{"compound": "TlScSe₂", "space_group": "R3̄m", "method": "r2SCAN+rVV10", "energy cost of selenium loss to the elemental solid [eV per Se atom]": 1.77}